DFT (LDA) run on Be6TeO5 in P31m, #157 (remark: doubtful: the cell and its end members may not have kept one structure) finished: ΔH_mix relative to BeO (P63mc) and BeTe (P63mc) = 393.9 meV/atom
DFT-PBEsol run on Be2TeO in Cm, #8 (remark: doubtful: the cell and its end members may not have kept one structure) finished: ΔH_mix relative to BeO (P63mc) and BeTe (P63mc) = 321.6 meV/atom